Computed values

Task: estimate the DFT-HSE06 result for Ga7N3SbAs3 [R3].
Answer: formation energy -0.20 eV per atom

Task: estimate the rSCAN result for cubic Y-Sc-Cu-Ag compound YScCuAg [F-43m].
Answer: formation energy -0.26 eV per atom

Q: What does DFT (LDA) give for orthorhombic indium arsenate [Cmmm]?
A: The formation energy is -1.61 eV per atom.
In the lab, InAsO4 (phase not stated) shows a formation enthalpy of -233.8 kcal/mol (298 K).

Task: estimate the optB88-vdW result for tetragonal silver germanide (Ag8Ge) [I4/mmm] (remark: doubtful: it includes the strain energy of another functional's geometry).
Answer: formation energy 0.04 eV per atom

Q: What does r2SCAN+rVV10+SOC give for monoclinic Pt-Pd-Tl-Cd compound Pt3Pd6TlCd2 [C2/m] (remark: doubtful: it includes the strain energy of another functional's geometry)?
A: The formation energy is -0.23 eV per atom.

Task: estimate the DFT-HSE06 result for hexagonal Ta-Mo-Ru-Ir compound TaMoRu3Ir3 [P-6m2] (remark: doubtful: it includes the strain energy of another functional's geometry).
Answer: formation energy -0.46 eV per atom

Task: estimate the DFT (LDA) result for tetragonal lanthanum rhodium phosphide (LaRhP) [I41md].
Answer: formation energy -1.29 eV per atom

Q: What does DFT-PBEsol give for hexagonal Al3PAs2 [P63mc]?
A: The formation energy is -0.47 eV per atom.

Q: What does PET-OMat-S+D3(BJ) (machine-learned potential) give for trigonal InGa3Te2S2 [P3m1]?
A: The formation energy is -0.40 eV per atom.

Task: estimate the HSE06+D3(BJ) result for SiP [R-3m] (remark: doubtful: it includes the strain energy of another functional's geometry).
Answer: formation energy -0.15 eV per atom
Experiment gives SiP (Cmc21) a formation enthalpy of -15 kcal/mol.

Q: What does DFT-PBEsol give for tetragonal digallium pentatelluride [I4/m]?
A: The formation energy is -0.21 eV per atom.

Task: estimate the DFT-PBEsol result for rhombohedral sodium rhodium telluride (NaRhTe2) [R3m].
Answer: formation energy -0.55 eV per atom

Q: What does DFT-r2SCAN give for hexagonal potassium lithium selenide (KLiSe) [P-6m2]?
A: The formation energy is -1.35 eV per atom.

Q: What does SevenNet-l3i5 (machine-learned potential) give for cubic vanadium disilicide [Fm-3m]?
A: The formation energy is 0.01 eV per atom.
Measurements on VSi2 (hexagonal, P6222) find a formation enthalpy of -125.6 kJ/mol.

Q: What does DFT-PBEsol give for Ba3TiSe5 [I4/mcm]?
A: The formation energy is -1.78 eV per atom.

Q: What does DFT-r2SCAN give for rhombohedral Al-Zn compound AlZn3 [R-3m]?
A: The formation energy is 0.04 eV per atom.

Q: What does optB88-vdW give for orthorhombic La3Y3MgIn2Al3 [Imm2] (remark: doubtful: it includes the strain energy of another functional's geometry)?
A: The formation energy is -0.41 eV per atom.

Q: What does DFT-HSE06 give for monoclinic barium thallium indium arsenide (Ba4Tl3InAs4) [Cm] (remark: doubtful: it includes the strain energy of another functional's geometry)?
A: The formation energy is -0.84 eV per atom.

Q: What does DFT-HSE06 give for tetragonal K2GeMoN4 [I-4]?
A: The formation energy is -0.32 eV per atom.

Task: estimate the RPA@r2SCAN result for trigonal diyttrium carbide [P-3m1].
Answer: formation energy -0.41 eV per atom

Task: estimate the SevenNet-0 (machine-learned potential) result for Sc6TeS12 [R-3].
Answer: formation energy -1.43 eV per atom

Task: estimate the PET-MAD-S 1.6 (machine-learned potential) result for cubic FrCsAgInCl6 [F-43m].
Answer: formation energy -1.70 eV per atom

Q: What does rev-vdW-DF2 give for CaC2 [P42/mnm]?
A: The formation energy is -0.05 eV per atom.
As measured, CaC2 (C11, I4/mmm) has a formation enthalpy of -59.8 kJ/mol (298 K).

Q: What does DFT-r2SCAN give for Au5Sn [R32]?
A: The formation energy is -0.01 eV per atom.
In experiments on it, the formation enthalpy is -34.8 kJ/mol (ζ′, hcp).

Task: estimate the DFT-PBEsol result for monoclinic Mg3Zn2S3Se2 [Cm].
Answer: formation energy -1.08 eV per atom

Task: estimate the DFT-PBEsol result for monoclinic aluminum zinc phosphide (AlZn3P2) [C2/m].
Answer: formation energy 0.10 eV per atom

Task: estimate the SevenNet-l3i5+D3(BJ) (machine-learned potential) result for trigonal calcium aluminum selenide (Ca2Al2Se5) [P-3m1].
Answer: formation energy -1.33 eV per atom

Task: estimate the DFT-HSE06 result for tetragonal Cr-Fe-Pd compound CrFe2Pd2 [I4/mmm] (remark: doubtful).
Answer: formation energy 0.07 eV per atom

Q: What does DFT-r2SCAN give for orthorhombic tin lead silicide (Sn3Pb2Si3) [Amm2]?
A: The formation energy is 0.24 eV per atom.

Task: estimate the RPA@r2SCAN result for trigonal SrBiAsO6 [P312].
Answer: formation energy -1.74 eV per atom

Task: estimate the AM05 result for RbNa2As [Fm-3m].
Answer: formation energy -0.27 eV per atom

Q: What does AM05 give for Sc2MnRu2Sn [P-3m1] (remark: doubtful: it includes the strain energy of another functional's geometry)?
A: The formation energy is -0.33 eV per atom.